First-principles data

Within r2SCAN, orthorhombic Sn$_{4}$PtPdBa$_{2}$ (Amm2) is found to have a second-order elastic constant C$_{11}$ of 90.8 GPa, a second-order elastic constant C$_{12}$ of 60.5 GPa, a second-order elastic constant C$_{13}$ of 32.4 GPa, a second-order elastic constant C$_{22}$ of 104 GPa, a second-order elastic constant C$_{23}$ of 36.0 GPa and a second-order elastic constant C$_{33}$ of 68.7 GPa.
monoclinic HoTbPm$_{2}$N$_{4}$ (P2/m) was studied in r2SCAN, where its CBM effective mass equals 0.16 m_0.
orthorhombic ordered YGa$_{0.75}$Al$_{0.25}$ (Pmm2) was studied in r2SCAN, where its plasma frequency equals 2.83 eV, its RMS Fermi velocity equals 3.65 ×10⁵ m/s, its interconnect figure of merit ρλ equals 24.1 ×10⁻¹⁶ Ω m², its lowest free-carrier plasma energy equals 2.18 eV, its plasma frequency along the direction where it is highest equals 3.30 eV and its product of bulk resistivity and mean free path (ρ$_{0λ}$) along the optimal axis equals 17.7 ×10⁻¹⁶ Ω m².
tetragonal FeCr$_{3}$V$_{4}$ (P4/mmm) was studied in r2SCAN, where its formation energy from the elements equals -0.04 eV per atom.
Within r²SCAN+rVV10, triclinic AuCuRbCl$_{6}$ (P1) is found to have a copper site moment of 0.56 Bohr magnetons.
Within r²SCAN+U, triclinic PbVO$_{5}$P (P$\bar{1}$) is found to have a shortest P–O distance of 1.53 Å, a shortest V–O distance of 1.95 Å and a shortest Pb–O distance of 2.25 Å.
tetragonal Zn$_{3}$Rh$_{4}$Y (P4/mmm) was studied in r2SCAN, where its mean atoms-in-molecules (AIM) charge on Y equals 1.61 e, its mean atoms-in-molecules (AIM) charge on Rh equals -0.67 e and its mean atoms-in-molecules (AIM) charge on Zn equals 0.35 e.
Ca4AsTe2Br (P2/m) was studied in r²SCAN+rVV10, where its volume per atom equals 29.6 Å3/atom.